DFT results

Task: estimate the RPBE + a wind-force scattering model result for the migration of a substitutional Hf impurity atom into a neighboring V_Cu in Cu (Fm-3m) (2.53 Å jump with fractional vector 0, 0.5, 0.5) (remark: the same calculation in r2SCAN missed its lab check; may depend on the cell's size).
Answer: K (= Z*_w·ρ, j ∥ jump direction, negative along the electron flow) -209 μΩ cm

Q: What does GGA-PBEsol give for Pd segregant at the Σ3 (112)[1-10] STGB in bcc Mo (one solute atom per 0.73 nm²) (remark: only its sign in r2SCAN was checked against measurements)?
A: The Rice-Wang ΔW_sep per solute, most favorable free-surface site on either side of the fracture (< 0 embrittling) is -0.96 eV.

Task: estimate the r²SCAN result for Se on O's site in B-Ta2O5 (C2/c) (on the 8f site with 2 Ta neighbours at a mean 1.92 Å).
Answer: selenium Bader net charge at a total defect charge of +6 2.14 e, selenium Bader net charge at a total defect charge of +4 1.20 e, selenium Bader net charge at a total defect charge of +2 0.09 e and selenium Bader net charge at a total defect charge of 0 -0.76 e

Task: estimate the rev-vdW-DF2//r²SCAN+rVV10 result for the reaction Cl(g) → Cl(surface) on initially clean Al(100) after adsorption of 9.4 Cl atoms per nm² (1.27 nm² cell) (remark: r2SCAN+rVV10 missed its lab check; a rebuilt layer, which a real surface needn't reach).
Answer: ΔE_r averaged over coverage from 0 to this value -3.64 eV